Calculated properties

[HSE06] LaMoN3 in P2_1/m, +2% biaxial strain in the (001) plane: lattice constant a = 5.901 Å, lattice constant b = 3.953 Å, lattice constant c = 7.752 Å, density = 5.420 g/cm³, mean distance to the nearest neighbour = 1.967 Å, shortest distance from La to its first shell of neighbours = 2.431 Å